Calculated properties

Within r²SCAN, 4H-SiC (P63mc) with S on 6.25% of the C sites (3.0×10²¹ cm⁻³) (periodic array of neutral dopants, site beside 4 Si (hexagonal), at the undoped r2SCAN lattice, a competing form, moved to the site beside 4 Si (quasi-cubic), site symmetry 3m) (remark: not checked against measurements) is found to have an energy above the most stable configuration (3m site symmetry) of 0.18 eV, an interatomic distance from S averaged over its first nearest neighbors (1NN) of 2.253 Å, a length of the shortest bond to sulfur of 2.138 Å, a d_max(S–NN) of 2.291 Å and a displacement of the S atom from its ideal lattice site of 0.06 Å.